Zr$_6$Rh$_5$Pt [Immm] | DFT-r2SCAN | reflectance at 450 nm 36 % | reflectance at 550 nm 42 % | reflectance at 633 nm 54 % | reflectance at 650 nm 57 %
Cu3Mo2O8(OH)2 [P21/c] | r²SCAN+U | average net Bader charge per Cu atom 1.33 e | average net Bader charge per Mo atom 2.77 e | average net Bader charge per O atom -1.08 e | average net Bader charge per H atom 0.62 e
Sn2SeS3 [Cm] | r²SCAN+rVV10 | hole density-of-states effective mass 3.3 m₀ | effective density of states at the valence band edge at 300 K 1.5e+20 cm⁻³ | energy spacing of the two uppermost valence bands 0.05 eV
Y$_6$Rh$_2$Al [Immm] | DFT-r2SCAN | bulk modulus 66 GPa
Rb$_3$V$_3$O$_8$ [P$\bar{3}$m1] | r²SCAN+U | electron eff. mass (ab plane) 37 m₀
CsYS$_4$ [P4/nbm] | r²SCAN+rVV10 | electron occupation of the 5p subshell per cesium atom 6.0 | barycentre of the filled part of the Cs 5p band referenced to the valence band edge E$_v$ -9.02 eV | electron occupation of the 4d subshell per yttrium atom 1.8 | electron occupation of the 3p subshell per sulfur atom 4.5 | barycentre of the filled part of the S 3p band referenced to the valence band edge E$_v$ -3.47 eV
Rb$_2$CuNiCl$_6$ [I4/mmm] | r²SCAN+U | cell volume per atom 23.9 Å³/atom
Sr$_3$Mg$_2$Cu$_2$As$_4$ [P$\bar{3}$m1] | DFT-r2SCAN | ratio of bulk modulus to shear modulus 1.36 | speed of sound (longitudinal) 4.93 km/s | speed of sound (transverse waves) 3.00 km/s | Debye-averaged speed of sound 3.32 km/s | T$_{Debye}$ 345 K | glass limit of κ$_{lat}$ 0.74 W m⁻¹ K⁻¹
Co$_4$Ga$_3$Sn [R$\bar{3}$m] | DFT-r2SCAN | average net Bader charge per Co atom -0.32 e | average net Bader charge per Ga atom 0.32 e | average net Bader charge per Sn atom 0.34 e
CaBiO(PO4) [P-1] | r²SCAN with spin–orbit coupling | r2SCAN band gap with spin-orbit coupling 3.78 eV
La$_3$Ag$_8$Al$_3$ [C2/m] | DFT-r2SCAN | imaginary dielectric function ε$_2$ (interband only) at 0.5 eV 90 | imaginary dielectric function ε$_2$ (interband only) at 0.75 eV 50 | imaginary dielectric function ε$_2$ (interband only) at 1 eV 36 | imaginary dielectric function ε$_2$ (interband only) at 1.25 eV 27 | imaginary dielectric function ε$_2$ (interband only) at 1.5 eV 22 | imaginary dielectric function ε$_2$ (interband only) at 2 eV 17
La6SnBi5 [C2/m] | r²SCAN+rVV10 | plasma frequency 2.43 eV | rms Fermi velocity ⟨v_F²⟩^(1/2) 3.94 ×10⁵ m/s | ρλ 36.3 ×10⁻¹⁶ Ω m² | ω$_p$,min 2.35 eV | maximum plasma energy ħω_p 2.50 eV | ρλ along the most favorable axis 33.9 ×10⁻¹⁶ Ω m²